Calculations on orthorhombic F7 Sb1 Zr1 (space group Cmme) with r2SCAN+rVV10 yield a bulk modulus of 50 GPa. With r2SCAN+U, we obtain for monoclinic Fe3 O4 (space group P2/m) a bulk modulus of 171 GPa. Experimentally, Fe3 O4 (magnetite (spinel), Fd-3m) has a bulk modulus of 183 GPa (298 K, K' fixed at 4.0). Calculations on V3Ni2Si (space group Fd-3m) (no spin) with r2SCAN yield a bulk modulus of 206 GPa. With r2SCAN, we obtain for cubic F6 In1 Rb2 Sc1 (space group Fm-3m) a bulk modulus of 39 GPa. Calculations on trigonal Hg1 Se1 (space group P-3m1) with r2SCAN+D4 yield a bulk modulus of 31 GPa. Measurements on Hg1 Se1 (F-43m) find a bulk modulus of 53.8 GPa. With r2SCAN, we obtain for hexagonal Ir2 Sc1 (space group P6_3/mmc) a bulk modulus of 237 GPa. Calculations on orthorhombic Ge1 Mn1 Zr1 (space group Pnma) with r2SCAN yield a bulk modulus of 121 GPa. Calculations on LiMgNiFeO4 (space group I-4m2) with r2SCAN+U yield a bulk modulus of 171 GPa. With r2SCAN+rVV10, we obtain for BaCl2 (space group P-62m) a bulk modulus of 40 GPa. As measured, BaCl2 (Pnma) has a bulk modulus of 47.2 GPa. Calculations on monoclinic Mo1 O4 Sr2 (space group P2_1/c) with r2SCAN+U yield a bulk modulus of 121 GPa. Calculations on Na3Cd4VS8 (space group P-4) with r2SCAN yield a bulk modulus of 34 GPa. Calculations on monoclinic As4 Mn3 (space group C2/m) with r2SCAN yield a bulk modulus of 59 GPa. With r2SCAN, we obtain for rocksalt HfC (space group Fm-3m) a bulk modulus of 246 GPa. When HfC (Fm-3m) is measured, the bulk modulus is 241 GPa (298 K). Calculations on orthorhombic Al4 Fe1 Zr1 (space group Cmcm) with r2SCAN yield a bulk modulus of 112 GPa. Calculations on monoclinic Fe4 O7 Sr1 (space group C2/c) with r2SCAN+U yield a bulk modulus of 91 GPa. With r2SCAN, we obtain for hexagonal As1 Mn2 Ni2 Si1 (space group P-6) a bulk modulus of 138 GPa. Calculations on PrAuSbAs (space group P4/nmm) with r2SCAN yield a bulk modulus of 82 GPa. Calculations on rhombohedral Fe3 Ga1 O9 Rh2 (space group R-3c) with r2SCAN+U yield a bulk modulus of 209 GPa. Calculations on orthorhombic Ag1 Co4 Cu5 La2 (space group Cmmm) with r2SCAN yield a bulk modulus of 108 GPa. With r2SCAN, we obtain for tetragonal In1 Mn2 Sn1 Ti4 (space group P-4m2) a bulk modulus of 94 GPa. With r2SCAN+U, we obtain for rhombohedral B6 Bi1 Fe1 O18 Sr6 (space group R-3) a bulk modulus of 84 GPa. With r2SCAN+rVV10, we obtain for orthorhombic Bi3 Fr5 Pt1 Sr3 (space group Pmn2_1) a bulk modulus of 18 GPa. With PBEsol, we obtain for Fe7Al8 (space group C2221) a bulk modulus of 133 GPa. Calculations on cubic Mn12 N5 Ti12 (space group F-43m) with r2SCAN yield a bulk modulus of 113 GPa.